Calculated properties

Calculations on Ag5FBr4 (I4/mmm, no. 139) (at 6 GPa) with DFT-PBEsol yield a unit-cell parameter a of 8.801 angstrom, a unit-cell parameter c of 5.311 angstrom, a crystal density of 7.087 g/cm^3, an average nearest-neighbor distance ⟨d_NN⟩ of 2.466 angstrom, a shortest Br–neighbor distance in the first coordination shell of 2.610 angstrom and a longest Br–neighbour distance in the first coordination sphere of 2.743 angstrom.

With DFT-PBE, we obtain for C2GeSi (C2/m, no. 12) (at 1.5 GPa) a volume of 11.2 Å³ per atom.

With r²SCAN+rVV10, we obtain for Pt3SSe5 (P3m1) (remark: doubtful: it includes the strain energy of another functional's geometry) a ΔH_f of -0.44 eV atom⁻¹.

Calculations on CdSnSbCl (Amm2) with TPSS (remark: doubtful: it includes the strain energy of another functional's geometry) yield a ΔH_f of -0.25 eV atom⁻¹.

Calculations on NbSeTe (P63mc) with DFT-r2SCAN yield a N(E) within ~0.2 eV of E_F of 0.978 states/eV per atom.

With CHGNet 0.3.0 (machine-learned potential), we obtain for In (Cmme, no. 67) (at 1 GPa) (remark: doubtful) a bulk modulus of 43 GPa. Measurements on In (fct, I4/mmm) at ambient pressure find a bulk modulus of 41.1 GPa.

With DFT-PBE, we obtain for a 2D slab of Ge2SSe (remark: doubtful) a b of 4.345 angstrom.

Calculations on SrSe (Fm-3m, no. 225) (+2.4% shear strain between [001] and [110]) with DFT (LDA) yield a lowest zone-center optical phonon frequency (negative if imaginary) of 142.2 1/cm, an orientationally averaged electronic relative permittivity ε_r,∞ of 5.568 and a directionally averaged long-wavelength refractive index of 2.360. Experiment gives unstrained SrSe (Fm-3m) an electronic permittivity of 4.24 and a refractive index of 2.22 (at 589 nm).

Calculations on wurtzite AlP (P63mc) with AM05 yield a volume of 20.5 Å³ per atom.

Calculations on KLiTa2O6 (C2) (+2% biaxial strain in the (010) plane, other dimensions held) with DFT (LDA) yield a m_e* of 2.09 m0.

With DFT-HSE06, we obtain for CuAu-ordered CuInSe2 (-2% biaxial strain in the (001) plane) (remark: doubtful: the gap is so narrow that the bands may be crossed or inverted) a calculated energy gap of 0.03 eV. In experiments on unstrained CuInSe2 (chalcopyrite, I-42d), the band gap is 1.02 eV (approximate).

Calculations on Mo2CoS4 (C2/m, no. 12) (+1.5% biaxial strain in the (001) plane) with DFT-PBEsol yield a longest S–neighbour distance in the first coordination sphere of 2.562 angstrom and an out-of-plane strain ε_⊥ for the (001) orientation of -1.127 %.

With PET-MAD-S 1.6 (machine-learned potential), we obtain for Mo3Nb3Al2C4 (P-3m1, no. 164) (-1.5% uniaxial strain along [11-20]) a volume of 12.9 Å³ per atom.

With DFT-r2SCAN, we obtain for InScN2 (I-42d, no. 122) a harmonic mean of the directional hole effective masses of 1.633 m0.

Calculations on CuV2O6 (P-1) (-0.75% biaxial strain in the (010) plane) with DFT-PBE yield a net spin moment of 0.11 μB/atom.

Calculations on siderite (FeCO3) (R-3c, no. 167) (on the lattice of MnCO3) with DFT-r2SCAN yield a highest spin moment of any atom of 3.680 μB. As measured, unstrained FeCO3 (calcite type, R-3c) has an ordered moment of 5 μB (for Fe, neutron diffraction).